DFT results

We ran r²SCAN on interstitial Cu in zinc-blende GeSi [F-43m] (ordered model, charge +1) (remark: rough, as an atom is too loosely held to be harmonic) and found that its spring constant along the Cu–Si axis for each of the 4 nearest Si atoms is 2.4 eV/Å² and its spring constant along the Cu–Ge axis for each of the 6 nearest Ge atoms is 0.8 eV/Å². We ran r²SCAN on Cu_Si in diamond cubic Si (charge -1) (remark: rough, as its electronic state depends on the k-points; sensitive to a small gap between the defect's levels) and found that its Cu–Si stretching force constant for the nearest Si atom is 6.1 eV/Å², its k_stretch(Cu–Si) for the 2nd–3rd closest Si atoms to Cu is 5.7 eV/Å² and its spring constant along the line from copper to the 4th closest silicon atom is 5.1 eV/Å².